Calculated properties

Calculations on the transition state of the gas-phase protolysis NbH3Cp2 + CH3OH → NbH3(CH3O)Cp + CpH (singlet path) with ωB97X-D3(BJ) yield a length of the developing hydrogen–carbon bond of 1.33 Å and a BO_Mayer(H–C) of the forming bond of 0.55.
Calculations on the transition state of the gas-phase protolysis Ir(cod)Cp + HI → Ir(cod)I + CpH (singlet path; cod: 1,5-cyclooctadiene) with ωB97X-D3(BJ) yield a length of the developing hydrogen–carbon bond of 1.17 Å and a BO_Mayer(H–C) of the forming bond of 0.72.
With ωB97X-D3(BJ), we obtain for the reactant complex of the gas-phase protolysis Ga(CH3O)2(CH3) + CH3OH → Ga(CH3O)3 + CH4 (singlet) a H–C distance (bond formed in the reaction) of 3.72 Å and a Mayer bond order for the hydrogen–carbon bond established in the course of the reaction of 0.00.
Calculations on the reactant complex of the gas-phase protolysis Sn(CH3)(OH)3 + H2O → Sn(OH)4 + CH4 (singlet) with ωB97X-D3(BJ) yield a H–C distance (bond formed in the reaction) of 3.67 Å and a Mayer bond order for the hydrogen–carbon bond established in the course of the reaction of 0.00.
With ωB97X-D3(BJ), we obtain for the transition state of the gas-phase protolysis Pt(MeCp)(CH3)Cl2 + HCl → Pt(MeCp)Cl3 + CH4 (singlet path, step 2 of 2) a H–C distance (bond formed in the reaction) of 1.12 Å and a Mayer bond order for the hydrogen–carbon bond established in the course of the reaction of 0.82.
Calculations on the transition state of the gas-phase protolysis Pt(MeCp)(CH3)3 + HBr → Pt(MeCp)(CH3)2Br + CH4 (step 2 of the 2-step path with 2S+1 = 1) with ωB97X-D3(BJ) yield a H–C distance (bond formed in the reaction) of 1.14 Å and a Mayer bond order for the hydrogen–carbon bond established in the course of the reaction of 0.77.